Simulation summary

a thermal average over PBEsol's bands (fitted to HSE06's) gives CuPt-ordered Ga2AsP in R3m an electrons' conductivity mass of 0.17 mₑ.
a thermal average over PBEsol's bands (fitted to HSE06's) gives MgHfN2 in No. 141 an electrons' conductivity mass of 0.28 mₑ.
a thermal average over PBEsol's bands (fitted to HSE06's) predicts that CsRb(SH)2 in No. 87 has an electrons' conductivity mass of 0.40 mₑ.
a thermal average over PBEsol's bands (fitted to HSE06's) gives BeSiP2 in No. 122 (carriers: electrons) an electrons' conductivity mass of 0.35 mₑ.